Calculated properties

* OPb (Imm2), biaxially strained by +0.8% in the (001) plane: DFT (PBEsol) total energy per atom referenced to zero strain 0.571 meV/atom, ⟨σ∥⟩ (tension positive) 0.582 GPa
* Al2BGaN4 (Pm): HSE06 hybrid DFT calculated direct band gap 4.128 eV, Hill shear modulus 132.0 GPa, isotropic Young's modulus in the Voigt–Reuss–Hill (VRH) scheme 333.4 GPa, Hill-averaged Poisson ratio 0.262, empirical Vickers hardness estimate 19.94 GPa, longitudinal wave speed cL in a polycrystal 9.862 km s⁻¹